DFT results

At the SCAN level, L10 CoPt (space group P4/mmm) (remark: doubtful: it includes the strain energy of another functional's geometry) shows an enthalpy of mixing ΔH_mix with respect to pure Fm-3m cobalt and Fm-3m platinum of -218.1 meV atom⁻¹.